First-principles data

According to LAK on r2SCAN geometries, an O atom (bonded to 1 In, 1 Ga and 1 Zn; 2.61 Å from the defect) at interstitial H (charge -1; as H on metal; nearest metals In at 1.8 Å, Zn at 1.9 Å, Ga at 2.7 Å, Zn at 2.8 Å and In at 3.6 Å) in a-In–Ga–Zn–O with cation ratio In:Ga:Zn = 2:1:2 (remark: such values missed their lab check; a learned potential made the glass; usually not the lowest form at this charge; includes a lasting rearrangement of the glass) has a ¹⁷O C_Q of 5.68 MHz.
According to LAK on r2SCAN geometries, an O atom (bonded to 3 In and 1 Zn; 3.95 Å from the defect) at an O vacancy (charge 0; the missing O was bonded to 3 In; nearest metals In at 1.6 Å, In at 2.0 Å, In at 2.1 Å, Zn at 3.6 Å and Zn at 3.6 Å) in non-crystalline In-Zn oxide of metal composition In:Zn = 2:1 (remark: such values missed their lab check; a learned potential made the glass) has a ¹⁷O C_Q of 5.10 MHz.